DFT results

According to optB88-vdW, a Bi-for-Pd substitution in PdNiGe in P4/nmm, tetragonal (1 out of 8) has a mean density of states in a window of roughly ±0.4 eV centred on EF of 0.406 states/eV per atom.
At the LDA level, HfTaS2Se2 in C2/m, monoclinic shows a mean density of states in a window of roughly ±0.4 eV centred on EF of 0.383 states/eV per atom.
At the r²SCAN level, the neutral Ca vacancy in Ca3Sn in P63/m, hexagonal (24-site supercell) shows a mean density of states in a window of roughly ±0.4 eV centred on EF of 0.328 states/eV per atom.
At the HSE06 level, an In-for-vanadium substitution in Y2V2O7 in Fd-3m, cubic (1 out of 8) (remark: doubtful: the run may have ended in a false, metastable or unconverged electronic or spin state) shows a mean density of states in a window of roughly ±0.4 eV centred on EF of 0.095 states/eV per atom and a spin polarization near the Fermi level of 100 %.
At the HSEsol level, a W-for-Al substitution (site 2 of 2) in D022 NbAl3 (1 out of 27) shows a mean density of states in a window of roughly ±0.4 eV centred on EF of 0.255 states/eV per atom.
According to r²SCAN, a neutral Se vacancy (site 2 of 7) in NbW3SSe7 in Pm (24-atom cell) has a mean density of states in a window of roughly ±0.4 eV centred on EF of 0.370 states/eV per atom.
According to MS0, a substitutional Hf impurity in face-centered cubic Co (1 out of 27) has a mean density of states in a window of roughly ±0.4 eV centred on EF of 0.661 states/eV per atom, a spin polarization near the Fermi level of -39.60 %, a total magnetization of the cell of 42.67 Bohr magnetons and a highest spin moment of any atom of 1.715 Bohr magnetons.
At the r²SCAN level, a neutral Al vacancy in RuPtZnAl in F-43m (32-atom cell) shows a mean density of states in a window of roughly ±0.4 eV centred on EF of 0.447 states/eV per atom.
At the LDA level, a P-for-Te substitution (site 1 of 2) in Sc5BiTe4 in C2/m, monoclinic (1 out of 12) shows a mean density of states in a window of roughly ±0.4 eV centred on EF of 0.641 states/eV per atom.
At the PBEsol level, Zr3Ag in Pm-3n, cubic shows a mean density of states in a window of roughly ±0.4 eV centred on EF of 1.139 states/eV per atom.
At the TASK level, an Au-for-Ir substitution in Zr5Ir3 in P63/mcm, hexagonal (x_Au = 16.7%) shows a mean density of states in a window of roughly ±0.4 eV centred on EF of 0.781 states/eV per atom.
According to vdW-DF-cx, C11b Cr2Al in I4/mmm has a mean density of states in a window of roughly ±0.4 eV centred on EF of 0.782 states/eV per atom.